Compound & Symmetry & System & Theory & Remark & Result \\
\hline
monoclinic Al3PAs2 & Pm, no. 6 & - & hybrid DFT (HSE06) & - & unit-cell parameter a 6.875 Å; lattice parameter b 3.969 Å; c-axis lattice parameter 9.717 Å \\
tetragonal Mg2ZrRh(110) & P4mm, no. 99 & 4.6 Å slab & DFT (PBEsol) & - & workfunction 3.80 eV \\
cubic AlSb & - & W_Al defect, 1 out of 27 & DFT (r2SCAN) & - & total spin magnetic moment of the cell 1 μ_B; maximum site-projected spin moment 0.780 μ_B \\
monoclinic LuInSc2Tl4Se8 & C2/m, no. 12 & - & DFT (r2SCAN) & - & density ρ 7.019 g/cm³; mean NN distance 2.893 Å; unit-cell parameter a 13.93 Å; lattice parameter b 8.037 Å; c-axis lattice parameter 9.020 Å; β (conventional cell) 121.0 ° \\
TaVMo2O11 & R3m & sheet, 2 layers & HSE06+D3 & doubtful & E_vac − E_CBM 7.87 eV \\
Mg7HgS2Te6 & Pm & - & r2SCAN0 & - & calculated Eg 2.86 eV \\
RbNbAsO5Cl & P4/nmm & - & hybrid DFT (HSE06) & - & calculated largest spacing between adjacent energy levels near the Fermi level 4.918 eV; calculated electronic gap between occupied and empty levels 4.918 eV \\
orthorhombic LuScO3(100) & Pnma, no. 62 & 5.6 Å slab & hybrid DFT (HSE06) & - & E_vac − E_CBM 2.37 eV \\
tetragonal TiV5Sn2 & P-4m2, no. 115 & neutral v_V defect (next to 2 Ti), 32-atom supercell, referenced to the pure elements & SevenNet-0 (machine-learned potential) & - & formation energy E_f 0.48 eV \\
HfPtSi & P21/m & (010) surface, 7.8 Å film & DFT (r2SCAN) & - & density of electronic states g(E) within roughly 0.2 eV on either side of the Fermi level 0.557 states/eV per atom \\
monoclinic Au3Sn2Ge2 & C2/m, no. 12 & - & DFT (r2SCAN) & - & enthalpy of formation 0.04 eV atom⁻¹ \\
rhombohedral K3Au3As2 & R-3m, no. 166 & - & LAK & - & enthalpy of formation -0.64 eV atom⁻¹ \\
triclinic AgIn6Au5Sn3 & P1, no. 1 & - & DFT (r2SCAN) & - & density of electronic states g(E) within roughly 0.4 eV on either side of the Fermi level 0.334 states/eV per atom \\
orthorhombic Hf4MoIr3 & Fmmm, no. 69 & - & DFT (PBEsol) & - & volume per atom 17.0 Å3/atom \\
hexagonal Ti4GaSn(11-20) & P-6m2, no. 187 & 4.6 Å slab & DFT (r2SCAN) & - & calculated Eg 0.00 eV \\
CsRbTl2I4 & P2/m & neutral Rb vacancy, 32-atom cell, from the pure elements & r2SCAN+rVV10 & - & formation energy E_f 4.30 eV \\